According to r2SCAN+rVV10, the etch step (*Ge)3GeCl + Cl2(g) → (*Ge)2GeCl2 + *GeCl (Cl2 breaking the Ge-Ge back bond) on H-Ge(111) surface with each top Ge atom singly terminated (1.25 nm² slab model) has a vibrational zero-point correction to ΔE‡ with respect to the pre-reaction adsorption complex of -0.01 eV, a zero-point energy difference, transition state minus isolated reactants of 0.00 eV and a zero-point vibrational energy (ZPVE) correction to the pre-reaction adsorption energy of 0.01 eV.
According to r2SCAN+rVV10//rev-vdW-DF2, atomic iodine adsorbed on ruthenium (0001) with CH₂CHCHCH₂ preadsorbed at 2.0 per nm² (lateral cell area: 1.02 nm²) (remark: the same calculation in rev-vdW-DF2 missed its lab check on clean surfaces) has an E_ads (negative if bound) of -3.87 eV and a shift in adsorption energy vs. the clean surface (positive if weaker) of 0.03 eV.
At the RPBE + harmonic transition-state theory on rescaled r2SCAN geometries and vibrations level, diffusion of interstitial F in Al₃Ni₂ (space group P3̄m1, trigonal) ([001] direction, where diffusivity is lowest) (remark: not checked against measurements; the barrier within one plane is at rougher settings; one saddle of the network is mostly a move of host atoms, with an assumed prefactor; one hop wasn't confirmed by a DFT saddle, so a barrier may be higher; reaching this path from the most stable site may cost more) shows a base-10 logarithm of the diffusivity D (m²/s) at 100 °C of -47.1, a base-10 logarithm of the diffusivity D (m²/s) at 400 °C of -28.6, a base-10 logarithm of the diffusivity D (m²/s) at 800 °C of -20.1, an Arrhenius activation energy E_a of diffusion at 400 °C of 3.06 eV and a base-10 logarithm of the Arrhenius prefactor for diffusion in m²/s at 400 °C of -5.7.
According to RPBE-D3//r2SCAN+rVV10, InMe3 adsorbed on bare β-Si3N4(10-10) (coverage 0.76 per nm², reacted: split into InCH3 (on N) and 2 × CH3 (on Si), 2 In-C bonds opened) (remark: not checked against measurements) has an energy change on reactive adsorption of the gas-phase molecule (negative if exothermic) of -6.70 eV.
According to r2SCAN+rVV10, a supported Re_5 cluster on bare ZrN(100) (putative global minimum, unreacted with the surface) (remark: this method missed its lab check) has an energy gain per atom on clustering of isolated adatoms (positive if clustering is favorable) of 1.73 eV, a ΔE for detaching one adatom to infinite separation on the surface of 2.66 eV, an E/atom above the bulk metal of 2.02 eV, an E_b = (E_slab + n E_atom − E_cluster/slab)/n of 5.94 eV and a fragmentation energy into adsorbed clusters of 3 and 2 atoms of 4.02 eV.
According to PBE0-D3(BJ)//ωB97X-D3(BJ), the RuCl₂(CO)₃···CH₃ pre-reaction complex for gas-phase abstraction leading to RuCl(CO)₃ + CH₃Cl (doublet spin state) (remark: not checked against measurements) has a ΔH_298 with respect to the isolated reactants of -64.6 kJ mol⁻¹.
According to r2SCAN+rVV10, a single Ga adatom on Au(111) (remark: this method missed its lab check on barriers) has an activation energy for adatom hopping along the easiest direction of 0.090 eV.
According to r2SCAN, an In atom (bonded to 6 O; 2.82 Å from the defect) at interstitial H (charge -1; as H on metal; nearest metals Ga at 1.6 Å, Ga at 2.2 Å, Ga at 2.6 Å, In at 2.8 Å and Ga at 3.1 Å) in a-In-Ga-O (cation ratio In:Ga = 1:2) (remark: such values missed their lab check, which had only other elements; a learned potential made the glass; usually not the lowest form at this charge) has a quadrupole coupling constant C_Q of ¹¹⁵In of 136 MHz and an EFG tensor asymmetry of 0.24.
At the HSE06 ΔSCF on r2SCAN+rVV10 geometries level, an O atom (in C9H21O3Ti; bonded to C and Ti, and to Hf of the surface) of the adsorbed product of the step O-H* + Ti(OiPr)4 → O-Ti(OiPr)3* + iPrOH on hydroxylated monoclinic (1̄11) HfO₂ with surface densities of 2.3 × 10¹⁴ cm⁻² terminal OH, 2.3 × 10¹⁴ cm⁻² bridging OH and 2.3 × 10¹⁴ cm⁻² H₂O (adsorbate coverage of 0.76 per nm²) (remark: its lab check passed, but had no case like this; the product may have lower forms) shows a BE(O 1s) relative to E_vac of the surface prior to adsorption (single-line experimental calibration) of 535.88 eV and an O 1s binding energy shift relative to the substrate peak of 1.16 eV.
At the LAK on r2SCAN geometries level, an O atom (bonded to 4 In at 2.15 to 2.28 Å) in amorphous In2O3 (defect-free, quenched sample 5) (remark: such values missed their lab check; a learned potential made the glass) shows a ¹⁷O quadrupolar coupling constant C_Q of 3.01 MHz.
At the r2SCAN with half a core hole level, an O atom (of a hydroxyl; neighbours Ga at 1.84 Å (which has 4 O), Zn at 2.02 Å (5 O); H at 0.983 Å; 0.98 Å from the defect) at interstitial H (charge +1; as a hydroxyl; nearest metals Ga at 2.4 Å, Zn at 2.5 Å, In at 2.9 Å, Zn at 3.0 Å and Ga at 3.3 Å) in melt-quenched amorphous InGaZnO₄ (quench rate 3 K/ps) (remark: such values missed their lab check; a learned potential made the glass) shows a change in oxygen K-edge X-ray absorption onset energy from that of the same atom without the defect of 2.40 eV and an O K-edge XAS centroid shift vs. the same atom in the defect-free structure of 1.68 eV.
At the optB86b-vdW on r2SCAN geometries level, Zn on Nb's site in Nb2N (space group P-31m) (rich limits set by the pure elements or spontaneous vacancies, ignoring other compounds) (remark: not checked against measurements) shows a dissolution energy of Zn from bulk Zn (Nb-rich) of 2.32 eV and a dissolution energy of Zn from bulk Zn (N-rich) of 0.74 eV.
At the r2SCAN level, an O vacancy near the interface of SiO₂ on Si-strained Si₀.₅Ge₀.₅(001) (0.9 Å into the Si0.5Ge0.5 from interface 1, total charge 0, reaction: Si-Si + HCl → Si-Cl + H-Si) (remark: one path at one site in one model; only H's modes are counted; not checked against measurements) shows a ZPE correction to the forward barrier (H) of -0.103 eV, a ZPE(TS) − ZPE(initial state), D isotope of -0.073 eV, a zero-point shift of the backward barrier, protium of -0.108 eV, a zero-point energy correction to the reverse barrier for deuterium of -0.076 eV, a ΔE_ZPE (reaction, H) of 0.005 eV and a zero-point energy contribution to ΔE of reaction, with deuterium of 0.003 eV.
According to rev-vdW-DF2, atomic nitrogen overlayer on the iridium (100) surface (lateral cell area: 1.19 nm²) (remark: the surface itself rearranges) has an E_f per adsorbate at 8.4 nm⁻² (average, referenced to N₂(g)) of -0.02 eV, an E_f per adsorbate at 10.1 nm⁻² (average, referenced to N₂(g)) of 0.11 eV, an E_f per adsorbate at 11.8 nm⁻² (average, referenced to N₂(g)) of 0.23 eV and an E_f per adsorbate at 13.4 nm⁻² (average, referenced to N₂(g)) of 0.31 eV.
At the LC-ωPBE-D3(BJ)/SMD//B3LYP-D4 level, Ge–N bond cleavage in GeF₃-NHGe(OH)₃ (a cluster model of an oxidized germanium nitride surface) by OH⁻ in aqueous solution (3 additional explicit H₂O, etchant at 1 mol L⁻¹, associative reaction path) (remark: this method missed its lab check) shows a G(TS5, Ge–N cleavage) − G(separated reactants) at 25 °C of -92.5 kJ mol⁻¹ and a relative Gibbs energy of the post-reaction complex (25 °C, separated reactants as zero) of -111.6 kJ mol⁻¹.
At the r2SCAN level, the V_N–O complex in Ta₄N₅ (space group I4/m, tetragonal) (most stable N vacancy site, O with 5 Ta and 1 N neighbors) (remark: not checked against measurements) shows a ZPE-uncorrected E_bind(O_i–vacancy) with attraction taken as positive of 4.81 eV and a ZPE-corrected binding energy of interstitial oxygen to the vacancy (positive for attraction) of 4.85 eV.
At the HSE06 level, the P–Y complex (P_Si–Y_Zr) in zircon (ZrSiO₄) (spin-1/2 center with charge +1, near-Cs symmetry) shows a total net spin on oxygen atoms of 1.04 electrons, a total net spin on phosphorus atoms of 0.00 electrons, a total net spin on silicon atoms of -0.02 electrons, a total net spin on yttrium atoms of -0.01 electrons and a total net spin on zirconium atoms of -0.02 electrons.
According to r2SCAN-D4//ωB97X-D3(BJ), gaseous Nb(tBu)F4 (name: (tert-butyl)tetrafluoroniobium) (remark: not checked against measurements) has a vertical ionisation energy (VIE) of 9.58 eV, a vertical electron affinity (VEA) of 0.78 eV, an AEA of 1.38 eV and an E(neutral) − E(anion) at the anion's equilibrium geometry of 1.78 eV.
According to rev-vdW-DF2, the reaction Ni(CH2CHCH2)(Cp)* → Ni(Cp)* + CH2CHCH2* on Ni/Si-terminated NiSi(111) precovered with 5.2 Cl per nm² (lateral cell area: 1.16 nm²) (remark: this method missed its lab check on clean surfaces' barriers; the layer rearranges into a higher form than its reference, and a lower one may exist; the search may have missed a lower arrangement of the layer; it binds differently on the clean surface) has a ΔE_TS relative to the clean surface (gas-phase reference for both) of 1.67 eV.
At the ωB97M-V/SMD//B3LYP-D4 level, the second intermediate in the aqueous cleavage of the Si-O bond of Si(OH)3-OCH3 (a cluster model of deposited SiO2) by H3PO4 (3 further explicit waters, etchant at 1 mol/L, associative path; at this point: adduct) shows a Si-O Wiberg bond order (bond to the leaving group) of 0.36, a q_IAO(central Si) of 1.89 e and an intrinsic atomic orbital (IAO) charge of the departing oxygen of -0.57 e.
At the r2SCAN+rVV10//rev-vdW-DF2 level, the surface reaction Mo(OH)Cl₄* + H* → MoCl₄* + H₂O* on the Si-terminated Mo₅Si₃(110) surface (remark: this method puts whole depositions too far uphill; a bond is so stretched that an adsorbate may be little more than its pieces) shows a ΔE of reaction with adsorbates at infinite separation of 0.73 eV.
According to rev-vdW-DF2//r2SCAN+rVV10, the reaction Cu* + Cl* + SMe2(g) → Cu vacancy + CuCl(SMe2)(g) at a top Cu atom (originally bonded to 3 Cl) on CuCl(110) (1.60 nm² cell) (remark: not checked against measurements; the whole slab distorted, so it may not be the real surface) has an overall energy of reaction per atom etched of 0.65 eV.
At the r2SCAN on HSE06 geometries level, W replacing Ti (W_Ti) in rutile titanium(IV) oxide (charge 0, spin 1, about Cs symmetry, nucleus: O with 2 Ti at 1.95 to 2.00 Å and 1 W at 1.99 Å, 4.6 Å from the atom with the most spin, mean of 2 alike) (remark: the sign means little, as η is near 1) shows a ¹⁷O quadrupole coupling constant of 1.65 MHz.
According to PBEsol on HSE06 geometries, the Mg–N complex (Mg_C–N_C) in carbon (space group Fd3̄m, cubic) (charge +1, spin 1, about C3v symmetry, nucleus: C with 4 C at 1.52 to 1.55 Å, 2.31 Å from the atom with the most spin, mean of 3 alike) has a ¹³C Fermi contact term a of 10.8 MHz, an axial component b of the carbon-13 hyperfine tensor (A∥ = a + 2b) of 2.41 MHz and an atomic spin population (Voronoi partitioning) of 0.035 electrons.